DFT results

crystal	theory	remark	electron barrier from 4H-SiC into Al₀.₉Si₀.₁O₁.₃₃N₀.₁₅ [eV]
4H-SiC channel with an Al₀.₉Si₀.₁O₁.₃₃N₀.₁₅ dielectric	r2SCAN with hybrid band edges	a learned potential made the glass; this method failed a lab check: barrier for electrons	1.03